Calculated properties

crystal & space group & system & theory & result \\
\hline
InNi$_2$ & Pnma & ε_[001] = +0.5%, uniaxial & GAM & density of states within about 0.4 eV of the Fermi level 0.780 states/eV per atom \\
Co$_7$Ir$_2$Ru$_3$ & P3m1 & - & BEEF-vdW & density of states within about 0.4 eV of the Fermi level 1.188 states/eV per atom; spin polarisation near the Fermi level -15.19 %; largest spin moment on one atom 1.729 μB \\
AlNi$_6$Ti$_5$ & Immm & same cell size and shape as Ti$_5$Ru$_6$Al & r2SCAN meta-GGA & density of states within about 0.4 eV of the Fermi level 0.926 states/eV per atom; shear modulus (Hill average) 39.51 GPa; Young's modulus (Hill average) 106.4 GPa; Poisson's ratio (Hill average) 0.346; longitudinal speed of sound in a polycrystal 5.281 km/s; transverse speed of sound in a polycrystal 2.562 km/s \\
AuGdMg$_2$ & I4/mmm & - & HSEsol & density of states within about 0.4 eV of the Fermi level 0.268 states/eV per atom; shear modulus (Hill average) 32.82 GPa; Young's modulus (Hill average) 84.73 GPa; highest zone-centre vibration of the computed cell 270.8 cm⁻¹; largest spin moment on one atom 7.295 μB; Poisson's ratio (Hill average) 0.291 \\
Mo$_3$TiSi$_8$ & Pm & - & MS-B86bl & density of states within about 0.4 eV of the Fermi level 0.333 states/eV per atom \\
TiVMn2S8 & P-1 & P-1 order with 67% unlike pairs & rVV10 & density of states within about 0.4 eV of the Fermi level 0.492 states/eV per atom; spin polarisation near the Fermi level 16.89 %; largest spin moment on one atom 2.780 μB \\
ZnCu$_2$MgO$_4$ & Pmm2 & Pmm2 site ordering, fraction of unlike pairs = 33% & r2SCAN meta-GGA & density of states within about 0.4 eV of the Fermi level 0.545 states/eV per atom; energy relative to the Pmm2 order with 100% unlike pairs 48.44 meV/atom \\
Sc4InY2P7 & R-3m & at 4.5 GPa & SG4 & density of states within about 0.4 eV of the Fermi level 0.176 states/eV per atom \\
GaCd$_2$AgO$_4$ & Fmm2 & - & DFT-LDA & density of states within about 0.4 eV of the Fermi level 0.258 states/eV per atom \\
GaNiCo$_8$Nb$_2$ & P3m1 & - & TM & density of states within about 0.4 eV of the Fermi level 1.230 states/eV per atom; spin polarisation near the Fermi level -29.02 %; largest spin moment on one atom 1.571 μB \\
Pt$_6$CrW & Pmm2 & - & HSE12s & density of states within about 0.4 eV of the Fermi level 0.526 states/eV per atom; largest spin moment on one atom 3.549 μB \\
CoFeCr$_6$B$_4$ & Amm2 & +1.6% biaxial strain parallel to (001) & SCAN & density of states within about 0.4 eV of the Fermi level 0.711 states/eV per atom \\